According to LAK on r2SCAN geometries, an In atom (bonded to 5 O at 2.07 to 2.17 Å) in low-density amorphous InGaZnO4 (4.75 g/cm³) (quenched structure 5, no defects) (remark: such values missed their lab check, which had only other elements; a learned potential made the glass) has a ¹¹⁵In quadrupole coupling C_Q (eQV_zz/h) of 111 MHz.

At the r2SCAN ΔSCF on r2SCAN+rVV10 geometries level, a C atom (in C3H7Cl2Si; bonded to 3 H and C) of reacted Si(nPr)Cl3 (split into C3H7Cl2Si (on Cu) and Cl (on Cu)) on pristine copper (111) substrate (surface concentration Γ = 1.14 nm⁻²) (remark: not checked against measurements; other products may be lower) shows an initial-state part of the C 1s shift (relative to C bonded to 3 H and C in gaseous Si(nPr)Cl3, after adding the adsorbate-free surface's work function) of 0.08 eV.